Computed values

the gas-phase dissociation HfBr(NMe2)2⁺ → HfBr(NMe2) + NMe2⁺ (rearranged); ωB97M-V//ωB97X-D3(BJ) (remark: not checked against measurements; the spin-orbit correction may lower a closed shell slightly too much); D(0 K): 3.62 eV
gas-phase dissociation NbF5(NCMe)⁺ (rearranged) → NbF4(NCMe)⁺ + F, NCMe: acetonitrile; ωB97M-V//ωB97X-D3(BJ) (remark: not checked against measurements); D(0 K): 0.48 eV
gas-phase dissociation Zr(NHMe)(NMe2)3⁻ → Zr(NHMe)(NMe2)2 + NMe2⁻; ωB97M-V//ωB97X-D3(BJ) (remark: not checked against measurements; the ion is at best metastable); D(0 K): 2.86 eV
gas-phase dissociation MoCl5(OSiMe3)⁻ → MoCl5 + OSiMe3⁻; ωB97M-V//ωB97X-D3(BJ) (remark: not checked against measurements; far from the other functionals); D(0 K): 4.18 eV
AsCl(NiPr₂)⁺ + Cl dissociation pathway of isolated AsCl₂(NiPr₂)⁺; ωB97M-V//ωB97X-D3(BJ) (remark: not checked against measurements; the ion is at best metastable); D(0 K): 1.91 eV
the gas-phase dissociation Co(CF3)(CO)4⁻ → Co(CO)4 + CF3⁻; ωB97M-V//ωB97X-D3(BJ) (remark: not checked against measurements; the double hybrid and the other functionals disagree); D(0 K): 1.49 eV
gas-phase dissociation Co(CO)2(NO)(PMe3)⁺ → Co(CO)2(NO) + PMe3⁺; ωB97M-V//ωB97X-D3(BJ) (remark: not checked against measurements; spin-contaminated); D(0 K): 2.65 eV
the gas-phase dissociation YCp2H⁻ → YCp2 + H⁻; ωB97M-V//ωB97X-D3(BJ) (remark: not checked against measurements); D(0 K): 2.67 eV
the gas-phase dissociation Ti(CH2tBu)Cl3⁺ → TiCl3 + CH2tBu⁺ (rearranged); ωB97M-V//ωB97X-D3(BJ) (remark: not checked against measurements; the ion is at best metastable); D(0 K): -0.71 eV
the gas-phase dissociation RuH(hfac)(CO)2⁺ → RuH(hfac)(CO)⁺ + CO, hfac: hexafluoroacetylacetonato; ωB97M-V//ωB97X-D3(BJ) (remark: not checked against measurements; far from the other functionals); D(0 K): 1.72 eV
gas-phase dissociation As(OH)(OiPr)2⁺ → As(OH)(OiPr)⁺ + OiPr; ωB97M-V//ωB97X-D3(BJ) (remark: not checked against measurements); D(0 K): 1.47 eV
gas-phase dissociation Ru(CO)(tBu-dad)⁺ (rearranged) → Ru(tBu-dad) + CO⁺, tBu-dad: 1,4-di-tert-butyl-1,4-diazabutadiene; ωB97M-V//ωB97X-D3(BJ) (remark: not checked against measurements; a ground state's spin is unsure); D(0 K): 10.55 eV